We ran MACE-MPA-0+D3(BJ) (machine-learned potential) on neutral V$_\text{O}$ (site 3 of 6) in AlInO$_{6}$Zn$_{3}$ (space group R3m) (33-atom supercell, referenced to the pure elements) and found that its ΔE$_{f}$ is 4.84 eV.

When neutral Si$_\text{Zr}$ (site 2 of 2) in GeO$_{8}$SiZr$_{2}$ (space group I$\bar{4}$) (24-atom supercell, referenced to the pure elements) is calculated with r2SCAN meta-GGA (remark: doubtful: it includes the strain energy of another functional's geometry), the ΔE$_{f}$ is 6.18 eV.